Within r²SCAN+rVV10, Nb2Te3SeI4 (P1) is found to have a bulk modulus of 23 GPa.